rev-vdW-DF2 run on C-substituted Ti(0001) (one host atom replaced in the top layer), off-site relaxation of C (remark: this method missed its lab check on pure metals; magnetic, but relaxed without spin; a whole plane shifted sideways, so it may depend on the slab's size; reference state: metastable, as a structure with a displaced host atom lies over 1 eV lower) finished: segregation energy ΔE_seg referenced to a like site 4.5 Å beneath the surface (negative values favour this site) = -1.38 eV
ωB97M-V//ωB97X-D3(BJ) run on unimolecular decomposition SiClI3⁻ → Cl⁻ + SiI3 in vacuum (remark: not checked against measurements) finished: ΔE of dissociation at 0 K = 2.44 eV
ωB97M-V/SMD//B3LYP-D4 run on second transition state in the aqueous cleavage of the Al-O bond of Al(OH)2(H2O)-OSi(OH)3 (a cluster model of a silicate of Al) by acetic acid, 3 further explicit waters, etchant at 1 mol/L, a path on which the metal first binds the new group; at this point: H transfer finished: WBI of the Al–O bond to the leaving group = 0.40, charge of the central Al in Knizia's intrinsic atomic orbital scheme = 1.49 e, partial charge on the leaving oxygen from intrinsic atomic orbital analysis = -0.97 e
LC-ωPBE + transition-state theory with a kT/h prefactor run on •Ga≡N3 defect near the interface of Si3N4 on polar-face GaN, 0.6 Å into the GaN from interface 1, the Ga face, (0001), of GaN against Si3N4, total charge 0, reaction: Ga• + H2 → Ga-H + H (remark: one path at one site in one model; a route with other bond changes is lower; the released atom ends up bonded, not free; an end point may not be fully relaxed; more than one step, with one saddle converged; not checked against measurements) finished: base-10 logarithm of the reverse rate constant (s⁻¹) including zero-point energy at 125 °C = 10.7, base-10 logarithm of the reverse rate constant (s⁻¹) including zero-point energy at 400 °C = 11.8